DFT results

When amorphous As7Sn7Se86 is calculated with r2SCAN (remark: a learned potential made the glass), the zero-frequency dielectric constant is 9.93.

When amorphous S82Si18 is calculated with r²SCAN+D3 (remark: a learned potential made the glass), the energy of formation is -0.312 eV/atom.

When amorphous Si0.66La0.17Y0.17O1.07N0.5 is calculated with r2SCAN (remark: a learned potential made the glass), the zero-frequency dielectric constant is 11.0.

When amorphous In59Sn26Hf15 oxide is calculated with r²SCAN+rVV10 (remark: a learned potential made the glass), the mass density is 7.263 g/cc, the modulus of elasticity is 119 GPa, the avg. CN of cations is 5.80, the average distance between bonded atoms is 2.123 angstrom and the formation energy E_f is -2.09 eV/atom.

We ran r2SCAN on amorphous Hf0.5Y0.5O1.62N0.09 (remark: a learned potential made the glass) and found that its zero-frequency dielectric constant is 19.0.

We ran r²SCAN+D3 on amorphous Se54.3Te26.7Ge19 (remark: a learned potential made the glass) and found that its calculated bandgap without tail states is 1.42 eV.

We ran r2SCAN on amorphous S60As26Ge14 (remark: a learned potential made the glass) and found that its zero-frequency dielectric constant is 8.16.

We ran r²SCAN with HSE06's shift on amorphous Ge31S54Te15 (remark: a learned potential made the glass) and found that its index of refraction (n) for 1550 nm light is 2.364.

We ran r2SCAN on amorphous Zr0.88Y0.12O1.34N0.4 (remark: a learned potential made the glass) and found that its zero-frequency dielectric constant is 25.2.

We ran r²SCAN with HSE06's shift on amorphous La0.68Zr0.32O1.13N0.36 (remark: a learned potential made the glass) and found that its calculated Tauc-plot optical bandgap is 3.35 eV and its index of refraction (n) for 633 nm light is 2.293.

When amorphous Zr0.8Al0.2O0.87N0.69 is calculated with r²SCAN+rVV10 (remark: a learned potential made the glass), the mass density is 5.173 g/cc, the modulus of elasticity is 143 GPa, the avg. CN of cations is 5.66, the average distance between bonded atoms is 2.112 angstrom and the formation energy E_f is -2.64 eV/atom.

When amorphous Ta69Hf20Si11 oxide is calculated with r²SCAN+rVV10 (remark: a learned potential made the glass), the mass density is 7.432 g/cc, the modulus of elasticity is 103 GPa, the avg. CN of cations is 5.62, the average distance between bonded atoms is 1.969 angstrom and the formation energy E_f is -3.13 eV/atom.

We ran r2SCAN on amorphous In73Ge27 oxide (remark: a learned potential made the glass) and found that its zero-frequency dielectric constant is 13.6.

When amorphous Fe69Ni21Nb10 is calculated with r2SCAN (remark: a learned potential made the glass), the mass density is 8.073 g/cc, the average coordination number Z is 12.6, the average distance between bonded atoms is 2.612 angstrom and the formation energy E_f is 0.0866 eV/atom.

When amorphous Si0.66B0.34O1.49N0.22 is calculated with r²SCAN with HSE06's shift (remark: a learned potential made the glass), the calculated Tauc-plot optical bandgap is 6.96 eV and the index of refraction (n) for 633 nm light is 1.523.

When amorphous SiO0.53N0.98 is calculated with r²SCAN with HSE06's shift (remark: a learned potential made the glass), the calculated Tauc-plot optical bandgap is 5.15 eV and the index of refraction (n) for 633 nm light is 1.840.